{"compound": "Pd2Co", "space_group": "#129", "method": "r²SCAN", "shear modulus of elasticity [GPa]": 60, "modulus of elasticity in tension [GPa]": 164}